Computed values

[EAM (force field)] Ti2TaAl3 (#47), +3% biaxial strain parallel to (100), zero out-of-plane strain (remark: doubtful: it relaxed to a cell whose proportions differ from the given one's by over 8%): energy relative to the unstrained cell = 17.83 meV/atom, mean in-plane stress, positive in tension = 4.963 GPa
[CHGNet 0.3.0 (machine-learned potential)] Ba2Bi2O5 (#14), (001) biaxial strain, ε = +1.2%: energy relative to the unstrained cell = 1.155 meV/atom, mean in-plane stress, positive in tension = 0.721 GPa
[DFT-PBE] TiSiO4 (#216), (001) biaxial strain, ε = -1.5%: energy relative to the unstrained cell = 2.663 meV/atom, mean in-plane stress, positive in tension = -1.283 GPa
[PET-MAD-S 1.6 (machine-learned potential)] Cu2CdSnO4 (#12), (001) biaxial strain, ε = +1%: energy relative to the unstrained cell = 2.087 meV/atom, mean in-plane stress, positive in tension = 2.355 GPa
[PET-OMat-S (machine-learned potential)] Fe3Ni2 (#123), (001) biaxial strain, ε = -1.2%: energy relative to the unstrained cell = 2.419 meV/atom, mean in-plane stress, positive in tension = -2.927 GPa
[MACE-MPA-0 (machine-learned potential)] Co2IrNiAs2 (P-62m), -1% biaxial strain in the (0001) plane: energy relative to the unstrained cell = 1.996 meV/atom, mean in-plane stress, positive in tension = -2.469 GPa
[DFT-PBE] LiSbO3 (#148), (11-20) biaxial strain, ε = -3%: energy relative to the unstrained cell = 9.767 meV/atom, mean in-plane stress, positive in tension = -4.435 GPa
[PET-MAD-S 1.6+D3(BJ) (machine-learned potential)] ordered WS0.25Se1.75 (#156), under uniaxial strain of +3.6% in the [1-100] direction, other dimensions fixed: energy relative to the unstrained cell = 15.41 meV/atom, uniaxial stress, positive in tension = 6.449 GPa
[WC] GaAsP2, 2D form, +0.75% uniaxial strain along the shortest lattice vector: energy relative to the unstrained cell = 0.383 meV/atom, uniaxial stress, positive in tension = 0.546 N/m
[MEAM (force field)] SiC7 (#215), (001) biaxial strain, ε = +0.8%: energy relative to the unstrained cell = 1.134 meV/atom, mean in-plane stress, positive in tension = 3.768 GPa
[WC] alpha-quartz GeO2 (P3221), +1.5% uniaxial strain along [1-100]: energy relative to the unstrained cell = 0.384 meV/atom, uniaxial stress, positive in tension = 0.603 GPa
[DFT-PBEsol] Mg2AsCl (#156), (0001) biaxial strain, ε = +1.2%: energy relative to the unstrained cell = 2.074 meV/atom, mean in-plane stress, positive in tension = 1.197 GPa
[PET-OMat-S (machine-learned potential)] AsAl2BN4 (#6), (001) biaxial strain, ε = -0.75%: energy relative to the unstrained cell = 1.398 meV/atom, mean in-plane stress, positive in tension = -3.043 GPa
[DFT-r2SCAN] BaCaTi2O6 (#123), under uniaxial strain of +1% in the [110] direction, other dimensions fixed: energy relative to the unstrained cell = 1.104 meV/atom, uniaxial stress, positive in tension = 3.395 GPa
[DFT (LDA)] Ni2In3 (P-3m1), +1% biaxial strain in the (11-20) plane (remark: doubtful): energy relative to the unstrained cell = 1.975 meV/atom
[DFT-r2SCAN] Si2GeP4 (P21/m), +4.5% uniaxial strain along [001], other dimensions held: energy relative to the unstrained cell = 15.02 meV/atom, uniaxial stress, positive in tension = 4.864 GPa
[DFT (LDA)] MgPb3O4 (#107), (001) biaxial strain, ε = +0.75%: energy relative to the unstrained cell = 0.931 meV/atom, mean in-plane stress, positive in tension = 1.105 GPa
[DFT-PBEsol] Tl2Ga2SeTe3 (#42), -0.75% uniaxial strain parallel to [100]: energy relative to the unstrained cell = 0.350 meV/atom, uniaxial stress, positive in tension = -0.487 GPa
[PET-MAD-S 1.6 (machine-learned potential)] Li4ScNbN4 (#10), under uniaxial strain of -3% in the [100] direction, other dimensions fixed: energy relative to the unstrained cell = 6.026 meV/atom, uniaxial stress, positive in tension = -7.174 GPa
[PET-MAD-S 1.6+D3(BJ) (machine-learned potential)] SnSi6C7 (#160), +1.2% uniaxial strain parallel to [0001]: energy relative to the unstrained cell = 2.294 meV/atom, uniaxial stress, positive in tension = 5.548 GPa
[DFT-PBEsol] ordered W0.5Mo0.5O3 (#4), -0.75% uniaxial strain parallel to [010]: energy relative to the unstrained cell = 0.096 meV/atom, uniaxial stress, positive in tension = -0.471 GPa
[PET-MAD-S 1.6 (machine-learned potential)] WTiO4 (#119), (001) biaxial strain, ε = +1%: energy relative to the unstrained cell = 4.094 meV/atom, mean in-plane stress, positive in tension = 5.755 GPa
[DFT (LDA)] ordered Ge0.5Si0.5O2 (#7), +3% biaxial strain parallel to (001), zero out-of-plane strain: energy relative to the unstrained cell = 3.376 meV/atom, mean in-plane stress, positive in tension = 1.575 GPa
[DFT-PBE] AgCdVO4 (#62), -3.6% uniaxial strain parallel to [001]: energy relative to the unstrained cell = 4.576 meV/atom, uniaxial stress, positive in tension = -2.757 GPa
[PET-OMat-S+D3(BJ) (machine-learned potential)] In3GaP3As (Pmm2), +2.4% biaxial strain in the (001) plane, other dimensions held: energy relative to the unstrained cell = 12.00 meV/atom, mean in-plane stress, positive in tension = 3.058 GPa
[PET-MAD-S 1.6 (machine-learned potential)] AlBN2 (P3m1), -3% uniaxial strain along [11-20]: energy relative to the unstrained cell = 8.475 meV/atom, uniaxial stress, positive in tension = -10.52 GPa
[r²SCAN+rVV10] Si5CGe4 (#44), (001) biaxial strain, ε = +1%: energy relative to the unstrained cell = 2.120 meV/atom, mean in-plane stress, positive in tension = 1.811 GPa
[DFT-PBEsol] ordered Sn0.25Ge0.75Te (#8), (001) biaxial strain, ε = +2.4%: energy relative to the unstrained cell = 6.186 meV/atom, mean in-plane stress, positive in tension = 1.517 GPa
[revPBE+D3(BJ)] antifluorite Li2S (#225), (110) biaxial strain, ε = +3.6%: energy relative to the unstrained cell = 11.90 meV/atom, mean in-plane stress, positive in tension = 3.604 GPa
[MACE-MPA-0 (machine-learned potential)] InAl2As3 (#156), (0001) biaxial strain, ε = -2%: energy relative to the unstrained cell = 9.066 meV/atom, mean in-plane stress, positive in tension = -2.974 GPa
[EAM (force field)] NiAl3 (#166), -0.75% uniaxial strain parallel to [0001] (remark: doubtful: it relaxed to a cell whose proportions differ from the given one's by over 8%): energy relative to the unstrained cell = 0.389 meV/atom, uniaxial stress, positive in tension = -1.185 GPa
[DFT (LDA)] ordered Mg0.25Cd0.75Te (#8), +2.4% biaxial strain parallel to (010), zero out-of-plane strain: energy relative to the unstrained cell = 10.99 meV/atom, mean in-plane stress, positive in tension = 2.085 GPa